First-principles data

* gas-phase dissociation GeCl2(OiPr)⁻ → GeCl2 + OiPr⁻: ωB97M-V//ωB97X-D3(BJ) (remark: not checked against measurements) energy of dissociation at 0 K 3.57 eV
* gas-phase dissociation TiCl3(NHMe)⁻ → TiCl3 + NHMe⁻: ωB97M-V//ωB97X-D3(BJ) (remark: not checked against measurements; unsure, as CCSD(T) disagrees) energy of dissociation at 0 K 5.02 eV
* reaction FCO⁺(g) → CO⁺(g) + F(g): ωB97M-V//ωB97X-D3(BJ) (remark: not checked against measurements) energy of dissociation at 0 K 6.37 eV
* gas-phase dissociation AlMe(AsH3)⁻ → Al(AsH3) + CH3⁻: ωB97M-V//ωB97X-D3(BJ) (remark: not checked against measurements; more diffuse functions might bind the anion more; the ion is at best metastable) energy of dissociation at 0 K 2.91 eV
* reaction RhCl(CO)3⁺(g) → RhCl(CO)2⁺(g) + CO(g): ωB97M-V//ωB97X-D3(BJ) (remark: not checked against measurements) energy of dissociation at 0 K 1.52 eV
* gas-phase dissociation nBu⁻ → CH3CH2CH2CH⁻ + H, parent molecule: butyl radical: ωB97M-V//ωB97X-D3(BJ) (remark: not checked against measurements; the ion is at best metastable) energy of dissociation at 0 K 3.99 eV
* gas-phase dissociation GaMe(AsH3)⁻ → Ga(AsH3) + CH3⁻: ωB97M-V//ωB97X-D3(BJ) (remark: not checked against measurements; more diffuse functions might bind the anion more; the ion is at best metastable) energy of dissociation at 0 K 2.52 eV
* the gas-phase dissociation Cu(acac)(C2H4)⁺ → Cu(acac)⁺ + C2H4, acac: acetylacetonato: ωB97M-V//ωB97X-D3(BJ) (remark: not checked against measurements; the double hybrid and the other functionals disagree) energy of dissociation at 0 K 1.54 eV
* the gas-phase dissociation SnH2Cl2⁺ → SnH2Cl⁺ + Cl: ωB97M-V//ωB97X-D3(BJ) (remark: not checked against measurements) energy of dissociation at 0 K 1.05 eV
* gas-phase dissociation (CF3CO)2O⁺ → CF3CO2⁺ (as loosely held pieces) + CF3CO, parent molecule: trifluoroacetic anhydride: ωB97M-V//ωB97X-D3(BJ) (remark: not checked against measurements) energy of dissociation at 0 K 0.18 eV
* gas-phase dissociation AlMeBr⁻ → AlBr⁻ + CH3: ωB97M-V//ωB97X-D3(BJ) (remark: not checked against measurements) energy of dissociation at 0 K 2.91 eV
* gas-phase dissociation Se(NH2)(OiPr)⁻ → Se(OiPr)⁻ + NH2: ωB97M-V//ωB97X-D3(BJ) (remark: not checked against measurements) energy of dissociation at 0 K 1.04 eV